Calculations on Hg3 Mg1 Se3 Te1 (space group P3m1) with DFT (PBEsol) yield a bulk modulus of 47 GPa.
Calculations on Sn1 Ta2 (space group I4/mmm) with DFT (PBEsol) yield a bulk modulus of 178 GPa.
With DFT (r2SCAN), we obtain for ordered AlSb<sub>0.8</sub>As<sub>0.2</sub> (space group R-3m) a bulk modulus of 70 GPa.
Calculations on Be1 Ge2 Mg1 P4 (space group I-4) (lattice fixed to that of MgBeSi<sub>2</sub>P<sub>4</sub>) with PET-OMat-S (machine-learned potential) yield a bulk modulus of 90 GPa.
With PET-MAD-S 1.6 (machine-learned potential), we obtain for Cd1 Lu6 Si1 Zn4 (space group Cmmm) (lattice fixed to that of Sc<sub>6</sub>Zn<sub>4</sub>CdSi) a bulk modulus of 99 GPa.
With MACE-MPA-0+D3(BJ) (machine-learned potential), we obtain for CaCdPH (space group R-3m) (on the lattice of CaZnPH) a bulk modulus of 84 GPa.
With SevenNet-0+D3(BJ) (machine-learned potential), we obtain for C6H6In2F2O4 (space group P-1) a bulk modulus of 23 GPa.
Calculations on Ca3 Hg1 Zn3 (space group Imm2) with PET-OMAD-S (machine-learned potential) yield a bulk modulus of 36 GPa.
Calculations on Ba2 O6 Pb1 Ta1 (space group P4/mmm) with DFT (PBEsol) yield a bulk modulus of 129 GPa.
With DFT (r2SCAN), we obtain for In1 Ir7 (space group Fm-3m) a bulk modulus of 327 GPa.
Calculations on Ge4 Si4 Ta2 Ti1 Zr1 (space group Pmm2) with MACE-MPA-0 (machine-learned potential) yield a bulk modulus of 137 GPa.
With MACE-MPA-0 (machine-learned potential), we obtain for Gd1 Se2 Tl1 (space group R-3m) a bulk modulus of 35 GPa.
With rev-vdW-DF2, we obtain for Sc2S2Te (space group Immm) a bulk modulus of 54 GPa.
Calculations on Ga3 N4 Y1 (space group Pmm2) with DFT (r2SCAN) yield a bulk modulus of 162 GPa.
Calculations on TiPdSi (space group Pnma) with HSEsol yield a bulk modulus of 195 GPa.
Calculations on HfFeRhIn (space group F-43m) (on the lattice of HfFeRhAl) with MACE-MPA-0 (machine-learned potential) yield a bulk modulus of 291 GPa.